Computed values

Within PBEsol, akimotoite (MgSiO₃) in No. 148 (at 2.5 GPa) is found to have an enthalpy relative to the Cm structure of -289.3 meV/atom.